Calculated properties

According to DFT-PBEsol, trigonal Cd2HgSe3 (P3m1, no. 156) has an E_form of -0.44 eV per atom.
At the PET-MAD-S 1.6 (machine-learned potential) level, YScIn2N4 (Pmmm) shows an E_form of -1.00 eV per atom.
At the RPBE level, trigonal AgAuCuBi (P3m1, no. 156) (remark: doubtful: it includes the strain energy of another functional's geometry) shows an E_form of 0.27 eV per atom.
At the PBE+U level, rhombohedral LiRh3Fe2O8 (R3m, no. 160) shows an E_form of -1.48 eV per atom.
According to MACE-MPA-0+D3(BJ) (machine-learned potential), orthorhombic AgCuS (Cmcm, no. 63) has an E_form of -0.11 eV per atom.
According to DFT-r2SCAN, monoclinic Pb3ZrNb2O9 (Cm, no. 8) (remark: doubtful: it includes the strain energy of another functional's geometry) has an E_form of -2.33 eV per atom.
According to DFT-PBEsol, rhombohedral ordered In1.5Al0.5O3 (R3, no. 146) (remark: doubtful: it includes the strain energy of another functional's geometry) has an E_form of -1.95 eV per atom.
At the vdW-DF level, monoclinic MnFePd (Cm, no. 8) (remark: doubtful: it includes the strain energy of another functional's geometry) shows an E_form of 0.08 eV per atom.